Simulation summary

With DFT-PBEsol, we obtain for a two-dimensional structure of TaWS4 (+3% biaxial strain in its plane) a lowest q = 0 optical phonon frequency ν_opt (minus sign if imaginary) of 109.1 cm-1. Calculations on Li4CuF5 in I4/mmm with DFT-r2SCAN (remark: doubtful: it includes the strain energy of another functional's geometry) yield a ΔHf of -2.7 eV atom⁻¹. Calculations on ordered SnZr0.5Ti0.5O3 in P4mm with MACE-MPA-0 (machine-learned potential) yield a lowest q = 0 optical phonon frequency ν_opt (minus sign if imaginary) of -38.77 cm-1. With DFT-r2SCAN, we obtain for YScN2 in P4/mmm a bulk modulus of 186 GPa.